First-principles data

PBEsol, Reuss's bound at 300 K gives orthorhombic CaO6Pt3 in Cmmm, #65 a PBEsol Reuss bulk modulus KR at room temperature of 194 GPa.